Calculated properties

The Li_Au defect in trigonal Au2In2Sn [P-3m1] (sublattice concentration 1/12) was studied in r2SCAN+SOC (remark: doubtful: it includes the strain energy of another functional's geometry), where its substitution energy equals -0.37 eV.